Within HSE06, Sr on Hf's site next to Ta on Hf's site in HfO2 (Pca21) (charge 0, spin 1/2, about C1 symmetry, nucleus: Ta with 7 O at 1.85 to 2.27 Å, part of the defect, 3.71 Å from the atom with the most spin) (remark: transition-metal guests' couplings missed their lab check; this charge is never the stable one; the PAW potential made test molecules' isotropic parts too large; the electron may be partly the host's own; the isotropic part lacks core polarization; in a test radical the isotropic part was over 25% off the all-electron value) is found to have an isotropic hyperfine interaction parameter for tantalum-181 of -0.36 MHz.
The (Zr(Si)–O(i)) defect complex in α-quartz SiO2 (charge +1, spin 1/2, about C1 symmetry, nucleus: O with 1 Si at 1.61 Å and 1 Zr at 1.92 Å, 2.63 Å from the atom with the most spin) was studied in HSE06, where its smallest-magnitude principal value of the ¹⁷O hyperfine tensor equals 0.65 MHz, its ¹⁷O HFC principal value A_ii (second largest in magnitude) equals 0.75 MHz, its oxygen-17 hyperfine interaction tensor eigenvalue farthest from zero equals -10.7 MHz and its core-polarization contribution to the ¹⁷O isotropic hyperfine coupling constant equals 2.88 MHz.